Computed values

bare Pt(111) surface versus an amorphous Si3N4 surface with 4.3 NH2 per nm² and 4.3 NH per nm², initial uptake of MoF6 with no inhibitor, gas-phase precursor at a pressure of 10 Pa by transition-state theory on rev-vdW-DF2//r²SCAN+rVV10 (no better than guessing on published processes) (remark: this method missed its lab check on sticking probabilities; first steps on ideal surfaces, not a film's selectivity; one patch of a glass that a learned potential made; the limits are for a further step that takes 1 s or no time; the slab has a lower form; this approach missed its lab check on selectivity; uptake on Pt(111) may be too high) -> lower limit of log10 r_uptake(Pt(111)) − log10 r_uptake(Si3N4) at 250 °C -18.2, lower limit of log10 r_uptake(Pt(111)) − log10 r_uptake(Si3N4) at 400 °C -16.2, lower limit of log10 r_uptake(Pt(111)) − log10 r_uptake(Si3N4) at 550 °C -14.9, upper estimate of log10 of the uptake rate on Pt(111) relative to Si3N4 at 250 °C -7.4, upper estimate of log10 of the uptake rate on Pt(111) relative to Si3N4 at 400 °C -5.0, upper estimate of log10 of the uptake rate on Pt(111) relative to Si3N4 at 550 °C -3.5